Simulation summary

4H-SiC, S atom occupying a C lattice site (S_C), 4H polytype, charge +1, spin 1/2, on the hexagonal site of C, about Cs symmetry, nucleus: Si with 3 C at 1.84 Å and 1 S at 2.31 Å, with the most spin
functional: r²SCAN on HSE06 geometries
remark: the isotropic part lacks core polarization
A_iso(²⁹Si): -64.5 MHz
axial component b of the ²⁹Si hyperfine tensor (A∥ = a + 2b): -30.3 MHz

diamond cubic Si (Fd-3m), N on Si's site next to Se on Si's site, charge 0, spin 1/2, about C3v symmetry, nucleus: Si with 4 Si at 2.36 Å, 5.88 Å from the atom with the most spin, mean of 6 alike
functional: PBEsol on HSE06 geometries
remark: the cell is far too small for this state; sensitive to the k-mesh; the isotropic part lacks core polarization
A_iso(²⁹Si): -14.5 MHz
axial component b of the ²⁹Si hyperfine tensor (A∥ = a + 2b): -0.32 MHz